Simulation summary

With LDA, we obtain for ordered ReS0.5Se1.5 (P3m1) a formation energy of -0.22 eV per atom.